DFT results

rSCAN gives Ti₂NbSi₂Ge in P2/m (+4.5% biaxial strain in the (001) plane, other dimensions held) an average DOS within approximately ±0.2 eV of the Fermi level of 0.485 states/eV per atom.
MACE-MPA-0 (machine-learned potential) gives Ni₂CoFe in Cm (remark: without LO-TO splitting) an ω_max(Γ) of 254 1/cm.
DFT (r2SCAN) gives a 2D sheet of VS₂ a vacuum work function of 5.55 eV.
PBE0@PBE predicts that GeSi₁₅ in Amm2 (-1.6% biaxial strain in the (010) plane) has a calculated VBM–CBM gap of 1.46 eV.
DFT-PBEsol gives Ni₉PtFeMn in P4mm an average DOS within approximately ±0.4 eV of the Fermi level of 1.130 states/eV per atom, a near-E_F spin polarization of -43.58 % and a maximum local spin moment of 3.261 μ_B.
DFT-PBEsol predicts that Al₂Zn₂O₅ in P6₃/mmc (-3% biaxial strain in the (10-10) plane) has a cell parameter along the c axis of 21.64 Å, a density ρ of 4.903 g/cm3, a mean nearest-neighbour distance of 1.887 Å, a shortest Zn–neighbor distance in the first coordination shell of 1.919 Å, a distance from Zn to its farthest first-shell neighbor of 1.930 Å and a strain perpendicular to the (10-10) plane of 3.501 %.
DFT (r2SCAN) gives Al₃Co in R-3m a calculated VBM–CBM gap of 0.00 eV.
HSE06@PBE predicts that GeSiO₄ in Cmmm (at 4 GPa) has a calculated VBM–CBM gap of 4.85 eV.
PET-OMat-S (machine-learned potential) gives In5PAs2Sb2 in R3m (+1.5% biaxial strain in the (0001) plane) a cell volume per atom of 32.4 Å^3/atom.
GLLB-SC gives GaInO₃ in R-3 (+1.2% biaxial strain in the (0001) plane) a hole effective mass (harmonic mean over directions) of 3.039 m_e.
DFT-PBEsol gives W₃HfSe₈ in P1 a density ρ of 9.729 g/cm3, a mean nearest-neighbour distance of 2.526 Å, a unit-cell edge length a of 5.875 Å, a cell length b of 5.953 Å, a cell parameter along the c axis of 6.674 Å and an average W-site bond length (7 nearest neighbors) of 2.622 Å.
SevenNet-0+D3(BJ) (machine-learned potential) gives Ga₂Tl₂Se₃Te in P3m1 a formation energy of -0.27 eV/atom.
SevenNet-0 (machine-learned potential) gives SnSrRu2O6 in Imm2 an incompressibility of 118 GPa.
PET-OMAD-S (machine-learned potential) predicts that SiMoO₅ in Amm2 has an arithmetic mean of the Voigt and Reuss shear moduli of 84.85 GPa and a VRH Young's modulus of 225.5 GPa.
PBE+U predicts that Zn₃Ni₉O₁₆ in C2 has a calculated E_g sampled on the k-grid (possibly larger than the full-zone gap, set to 0 when less than 0.1 eV) of 0.19 eV.
DFT-PBE predicts that Al₅GaP₆ in P3m1 (on the lattice of GaAl5As6) has a hole effective mass (harmonic mean over directions) of 0.291 m_e.
DFT-PBEsol predicts that Ca3Zn4P4 in Immm has an average DOS within approximately ±0.4 eV of the Fermi level of 0.172 states/eV per atom.
DFT-PBE gives NiCo₂PdO₄ in P2/m (-1.5% biaxial strain in the (100) plane) a distance from O to its farthest first-shell neighbor of 1.956 Å and a strain perpendicular to the (100) plane of 1.446 %.
DFT-PBEsol gives TiZrBa₂O₆ in Fm-3m (+0.5% biaxial strain in the (001) plane) (remark: without LO-TO splitting) an ω_max(Γ) of 773 1/cm.
optB88-vdW gives Al₆CuIr in P-6m2 (at 1.5 GPa) an average DOS within approximately ±0.2 eV of the Fermi level of 0.331 states/eV per atom.
DFT (r2SCAN) predicts that ThSi in P6₃/mmc (-1.5% uniaxial strain along [0001]) has an average DOS within approximately ±0.2 eV of the Fermi level of 0.248 states/eV per atom, an average v_F of 3.249 10⁵ m/s, an elastic strain energy of 4.650 meV atom⁻¹ and a tension-positive uniaxial stress of -2.808 GPa.
TPSS predicts that L11 AgPt has a calculated VBM–CBM gap of 0.00 eV.
DFT-PBEsol gives ScBN₂ in Pmn2₁ a calculated minimum direct band gap of 0.767 eV.
PBE+D3(BJ) predicts that W₄S₅Se₃ in Cm has a calculated VBM–CBM gap of 0.84 eV.
DFT-PBE predicts that α-NaS in P-62m (at 0.5 GPa) has a relative volume variation of -1.772 %.
PET-OMat-S (machine-learned potential) gives AlInZn₃O₆ in R3m (+1% biaxial strain in the (0001) plane) a cell volume per atom of 12.1 Å^3/atom.
RPBE gives FeLi₃N₂ in Ibam (at 8 GPa) (remark: doubtful) a cell volume per atom of 8.7 Å^3/atom.
DFT-PBEsol predicts that NbBiO₄ in Cmmm (at 12 GPa) has a distance from O to its farthest first-shell neighbor of 2.018 Å and a relative volume variation of -6.248 %.
revPBE gives Hf₃SrBa₂O₉ in P4/mmm (remark: doubtful: it includes the strain energy of another functional's geometry) a formation energy of -3.30 eV/atom.
DFT-PBE predicts that CdCO3 in R-3c (on the lattice of MnCO3) has a calculated minimum direct band gap of 4.177 eV.
SevenNet-l3i5 (machine-learned potential) predicts that NiAs-type MnSe (+1% biaxial strain in the (0001) plane) has a minimum optical phonon frequency ω_min at the Γ point (imaginary modes negative) of 124.0 1/cm.
DFT-PBEsol gives NbTaCN in P4/mmm (-2.4% biaxial strain in the (100) plane) a cell volume per atom of 10.4 Å^3/atom.